DFT results

* O-vacancy defect near the Hf0.5Zr0.5O2(100) (orthorhombic)/Al2O3 (amorphous) interface, d = 5.1 Å from interface 1 into a-Al2O3, local coordination 3 × Al: DFT-r2SCAN (remark: one site in one model; a metastable level in HSE06; the same calculation in HSE06 missed its lab check) Et − EV (+1/0, o-Hf0.5Zr0.5O2) 3.50 eV
* near-interface O vacancy complexed with 2 H atoms at o-Hf0.5Zr0.5O2(100)/a-SiO2, d_int = 5.7 Å (in a-SiO2, from interface #1): HISS (remark: one site in one model; includes a wider rearrangement of the stack; the same calculation in HSE06 missed its lab check) Et − EV (+2/0, o-Hf0.5Zr0.5O2) 4.06 eV